Computed values

DD-r2SCAN gives the Se_{O} defect in monoclinic hafnium(IV) oxide (3-coordinate O site, mean O–Hf bond length 2.08 Å, spin-only moments 0 μB (charge +6) and 1 μB (charge +5), charge +5 in a higher-lying local minimum) (remark: it has rearranged away from the named sites; one charge is never the lowest (negative U); an unsure charge correction; the host also self-traps holes; such values missed their lab check) a vertical photoionization energy (hole release from charge +6) of 3.76 eV.

ωB97X-D3(BJ) predicts that gaseous Zn(OiPr)2⁻ (doublet, anion of: diisopropoxozinc) has a Hirshfeld charge on the Zn atom of 0.12 e, a least positive Hirshfeld charge on one isopropoxo ligand of -0.58 e, a most positive Hirshfeld charge on one isopropoxo ligand of -0.54 e, a Hirshfeld spin population on the Zn atom of 0.80, a lowest Hirshfeld spin population on one isopropoxo ligand of 0.07 and a highest Hirshfeld spin population on one isopropoxo ligand of 0.13.

ωB97M-V without VV10//ωB97X-D3(BJ) gives gaseous SiH(NMe2)2 (name: bis(dimethylamido)hydridosilicon) a dipole moment of 1.24 D.

PBE0-D3(BJ) on r2SCAN+rVV10 geometries predicts that the reaction Si-O + NH3 → Si-NH2 + H-O of one molecule with one Si-O bond in amorphous-phase SiO2 (single 1.63 Å bond picked for low TS energy, attacked Si 4-fold coordinated by O, leaving O 2-fold coordinated by Si, bond angle at that O 143°) (remark: not checked against measurements; a learned potential made the glass; other bonds change too) has an energy of the molecule beside the bond before it reacts (relative to the free gas and the empty glass) of -0.59 eV.

r2SCAN meta-GGA predicts that wurtzite-structure GaN with 25% of its cation sites occupied by Dy (zero external stress, random alloy modelled by one Ga36Dy12N48 SQS, no domain walls) (remark: not checked against measurements) has a piezoelectric constant e33 of 1.44 C/m², a piezoelectric constant e31 of -0.57 C/m², a piezoelectric constant e15 of -0.31 C/m² and a piezoelectric constant e31,f of a clamped film of -1.22 C/m².

scalar-relativistic r2SCAN gives an isolated Na⁰–Al⁰ atom pair (minimum-energy electronic state among those found) a highest occupied orbital energy (2.4 Å apart) of -3.15 eV and a highest occupied orbital energy (2.6 Å apart) of -3.02 eV.

rev-vdW-DF2 gives a 3-atom Ta cluster on a free monolayer of MoS2, with one top S in 16 missing (lowest form found, unreacted with the surface) (remark: the same calculation in r2SCAN+rVV10 missed its lab check; rests on an intact structure that is metastable against reacting with the surface; the flat form isn't level) an energy per atom relative to the bulk metal of 2.39 eV and a binding energy per atom against free atoms (positive if bound) of 5.87 eV.

CCSD(T)//ωB97X-D3(BJ) predicts that the gas-phase dissociative ionization e⁻ + B(SiH3)3 → B(SiH3)2 + SiH3⁺ + 2 e⁻ (remark: not checked against measurements) has a thermochemical threshold energy at 0 K of 11.56 eV.

HSE06 on r2SCAN+rVV10 geometries gives a free-standing (101) slab of polar orthorhombic (Pca21) ZrO2 with 6 cation layers (polarization along c, 1 F⁻ adsorbed on the positive surface and 1 O replaced by F on the negative surface per 37 Å² cell) (remark: not checked against measurements) a surface energy (mean of both faces, relative to the crystal and free HF and H2O at 0 K) of 0.9 J/m², an energy relative to the bulk monoclinic (P21/c) phase and free HF and H2O at 0 K of 419.1 meV per cation, an energy of the crystal that it was cut from relative to the bulk monoclinic (P21/c) phase of 62.7 meV per cation, an energy change from the bare film (per pair of charges put on the faces, taking up HF and giving off H2O, negative if favorable) of -3.537 eV, a vacuum level at the polarization's positive face minus that at its negative face of -0.80 eV and a change in ionisation energy from the bare film (from the bulk band edge, mean of both faces) of 0.78 eV.

r2SCAN meta-GGA predicts that the substitutional Mn-Mn pair on Al sites in aluminium [Fm-3m, cubic] (supercell size 108 sites, actual separation 4.87 Å, lattice-site separation 4.88 Å, 2 shared neighboring host atoms, ↑↓ spin configuration) (remark: not checked against measurements) has an energy of another magnetic state above this one (with parallel moments) of 0.050 eV.

r2SCAN meta-GGA gives an O atom (bonded to 3 In and 1 Zn; 3.38 Å from the defect) at an O vacancy (charge 0; the missing O was bonded to 1 In, 2 Ga and 1 Zn; nearest metals Ga at 1.5 Å, Ga at 1.7 Å, Zn at 2.2 Å, In at 2.4 Å and Ga at 3.5 Å) in InGaZnO4 with an amorphous structure (remark: such values missed their lab check; a learned potential made the glass) a quadrupole coupling C_Q of ¹⁷O of 2.84 MHz and a field-gradient asymmetry η of 0.63.

PBEsol ΔSCF on HSE06+D3(BJ) geometries gives an O atom (bonded to 2 Hf at 1.98 to 2.00 Å with an angle of 103°; 0.0 Å from the defect's centre; 1.6 Å into the amorphous HfO2 from the interface) at an O dangling bond (backed by two Hf) (charge -1; 1.6 Å into the amorphous HfO2 from the interface) in a stack of amorphous HfO2/monolayer WSe2 stack (remark: atoms' shifts narrowly missed their lab check; one small model of the interface) a core-level O 1s binding-energy shift (relative to the same atom without the defect) of -2.60 eV, an initial-state part of the O 1s shift (relative to the same atom without the defect) of -1.81 eV and a final-state (screening) part of the O 1s shift (relative to the same atom without the defect) of -0.79 eV.

ωB97X-D3(BJ) predicts that the gas-phase reaction Al(CH3CH(CH3)O)(CH3)2 + Si(O)(OSiH3)3 → Al(CH3CH(CH3)O)(CH2)(CH3) + Si(OH)(OSiH3)3 (second reactant: a molecular model of a non-bridging oxygen, which is an Si-O radical; surface modeled: silica) has a Hirshfeld charge on the Al in the first product of 0.58 e, a O-H distance (new bond in the second product) of 0.96 Å, a O-H Mayer bond order (new bond in the second product) of 0.93 and a Hirshfeld charge on the O at the reaction site in the second product of -0.31 e.

ωB97M-V/SMD//B3LYP-D4 gives H3PO4-induced splitting of GeH2(SiH3)-OH (SiGe model cluster) at its Ge–O bond under aqueous conditions (3 added explicit waters, c(etchant) = 1 mol/L, along the associative path) (remark: this method missed its lab check) an electronic energy of the reactant complex relative to the separated reactants of -50.1 kJ/mol, an electronic energy of the first transition state relative to the separated reactants (Ge-O forms and H transfer) of -10.0 kJ/mol, an electronic energy of the intermediate relative to the separated reactants (adduct) of -55.7 kJ/mol and an electronic energy of the product complex relative to the separated reactants of -64.6 kJ/mol.

HISS predicts that a Si vacancy with added H near the interface of SiO2 on the polar faces of 4H-SiC (3.2 Å deep in 4H-SiC, interface 1, Si-face (0001) 4H-SiC/SiO2) (remark: one site in one model; the defect moves or rebonds away from this site; the passivant doesn't stay bonded at the defect; not checked against measurements) has a binding energy (positive if bound) relative to a free H atom (Fermi level at the VBM of 4H-SiC) of 3.09 eV.

LAK on r2SCAN geometries gives a Ga atom (bonded to 4 O; 3.36 Å from the defect) at interstitial H (charge -1; as H on metal; nearest metals Zn at 1.5 Å, Zn at 1.9 Å, Zn at 2.3 Å, In at 2.7 Å and Zn at 3.3 Å) in amorphous In-Ga-Zn oxide (In:Ga:Zn = 2:1:2) (remark: such values missed their lab check; a learned potential made the glass; usually not the lowest form at this charge; includes a lasting rearrangement of the glass; the sign means little, as η is near 1) a quadrupole coupling C_Q of ⁷¹Ga of -8.6 MHz.

HSE06-D3//r2SCAN+rVV10 gives H2O2 on (2×1) Si0.5Ge0.5(100) with the dimer dangling bonds saturated by chlorine, one Cl per dimer atom (coverage 0.82 per nm², reacted: split into 2 × OH (on Si), 1 O-O bond opened) (remark: not checked against measurements; one random arrangement of the alloy; other products may be lower) a reactive adsorption energy from the gas (negative if exothermic) of -4.15 eV.

PBEsol ΔSCF on r2SCAN geometries gives the Si_{Zn}-Va_{Zn} associate in zinc monoxide (charge 0, atom: O with 3 Zn at 1.88 to 1.89 Å, 2.1 Å from the defect) (remark: such values missed their lab check) a core-level O 1s binding-energy shift (relative to the perfect crystal) of -1.19 eV.

r2SCAN meta-GGA gives the O_{C} defect in diamond (carbon) (net charge -2 e) an on-site force constant of O (softest direction) of 10.7 eV/Å², an on-site force constant of O (intermediate direction) of 29.0 eV/Å² and an on-site force constant of O (stiffest direction) of 53.5 eV/Å².

HSE06 on r2SCAN geometries predicts that interstitial W at the 90° Shockley partial in Si [Fd-3m] (Burgers vector 1/6⟨112⟩, line along ⟨110⟩, glide plane (111), core structure: glide set, with the double-period reconstruction, one defect per 15.4 Å of line) (remark: not checked against measurements) has a most stable charge state (at the core, Fermi level at mid-gap) of 0.00 e, a most stable charge state (in the bulk, Fermi level at mid-gap) of 0.00 e, a transition level above the bulk valence band (+1/0, at the core) of 0.33 eV and a transition level above the bulk valence band (+1/0, in the bulk) of 0.37 eV.

rev-vdW-DF2 gives the reaction BH3* → BH2* + H* on Ru(0001) (remark: not checked against measurements) a reaction energy (each species adsorbed separately) of 0.08 eV.

PBEsol + SOC + Landauer transport predicts that hcp Os (11-25)[1-100] symmetric tilt boundary (remark: the same calculation in r2SCAN missed its lab check) has a specific resistance of 0.909 fΩ m², a mean electron reflection probability of 56.4 % and a Landauer conductance per area of 0.6206 ×10¹⁵ S/m².

r2SCAN meta-GGA gives an unsupported 2.29-nm-thick nanosheet with (110) faces, made of elemental rhodium [Fm-3m, cubic] (17 monolayers) (remark: this method missed its lab check on elements' work functions; magnetic here, unlike the bulk, perhaps spuriously) a work function of 4.51 eV.

r2SCAN+rVV10 predicts that atomic O on mono-Cl-terminated Ge(111) (adsorbate surface density 0.80 × 10¹⁸ m⁻²) (remark: a bond of the surface opens) has a deformation energy of the surface of 1.44 eV, an interaction energy of the deformed adsorbate and surface of -5.80 eV, a nonlocal dispersion term of the adsorption energy of -0.10 eV, a zero-point energy change on adsorption of 0.08 eV and a highest harmonic wavenumber of the adsorbate of 861 cm-1.

HSE06 hybrid DFT gives polar orthorhombic (Pca21) ZrO2 with Mn on 3.12% of the cation sites and compensating vacancies on 1.56% of the O sites (at zero stress, single quasirandom Zr31MnO63 supercell without domain walls, tensor axes: 1 long axis, 3 along P (P = 0 in fluorite)) (remark: not checked against measurements) an elastic constant C11 of 338 GPa, an elastic constant C22 of 387 GPa, an elastic constant C33 of 389 GPa, an elastic constant C23 of 128 GPa, an elastic constant C13 of 100 GPa and an elastic constant C12 of 130 GPa.

B2GP-PLYP-D3(BJ)//ωB97X-D3(BJ) predicts that the gas-phase ion-pair formation e⁻ + VCp → V⁺ + Cp⁻ + e⁻ (remark: not checked against measurements) has a thermochemical threshold energy at 0 K of 8.34 eV.

DD-r2SCAN predicts that the Si_{Ga}-Va_{N} associate in gallium mononitride (spin state with total moment 1 μB for defect charge +1 and 0 μB for defect charge 0) (remark: the pair isn't bound at some charges; such values missed their lab check) has an emission width at 0 K (hole capture at charge 0) of 0.40 eV.

HSE06 on r2SCAN+rVV10 geometries predicts that wurtzite-structure GaN with 4.17% of its cation sites occupied by Lu (zero pressure, single Ga46Lu2N48 SQS realization, uniform (no nucleation or domain walls) switching through the layered hexagonal structure) has a computed band gap (at the transition state) of 2.7 eV.

RPBE + transition-state theory with r2SCAN vibrations gives Al3Ta [I4/mmm] (stoichiometric crystal, D022 structure) (remark: the same calculation in r2SCAN missed its lab check on diffusion in compounds; a lower path may exist) a Arrhenius activation energy at 300 °C of the net-transport (not tracer) diffusivity of Al (in the basal plane) of 2.38 eV, a log10 of the net-transport (not tracer) diffusivity of Al in cm²/s at 100 °C (in the basal plane) of -33.4, a log10 of the net-transport (not tracer) diffusivity of Al in cm²/s at 300 °C (in the basal plane) of -22.2 and a log10 of the net-transport (not tracer) diffusivity of Al in cm²/s at 400 °C (in the basal plane) of -19.1.

r2SCAN + Landauer transport gives the fcc Ir(111) / 4 atomic planes of CsCl-type NiAl(110) / fcc Ir(111) junction (listed from the bottom up, matched at 13:7:13 surface cells, strained by up to 1.8%, close-packed rows parallel, the two leads twinned) (remark: this method missed its lab check on sharp joins of pure metals; an idealized interface) a specific resistance of 1.30 fΩ m², a mean electron reflection probability of 71.2 % and a Landauer conductance per area of 0.5486 ×10¹⁵ S/m².

ωB97M-V//PBE0-D3(BJ) gives the gas-phase reaction vtms → Si(CH2)(CH3)2 + C2H4 (vtms: vinyltrimethylsilane, SiC5H12) (remark: not checked against measurements) a reaction enthalpy at 298 K of 221.0 kJ/mol.

r2SCAN ΔSCF on r2SCAN+rVV10 geometries predicts that a C atom (bonded to H, N and C) of intact adsorbed pyridine on bare NiSi(010), in the setting Pnma, whose b is the shortest axis (coverage 0.89 per nm²) (remark: its lab check passed, but had no case like this; the thin slab distorts; the surface is metastable, as it has a lower form) has a core-level C 1s binding energy (from the Fermi level, calibrated to one measured line) of 285.06 eV.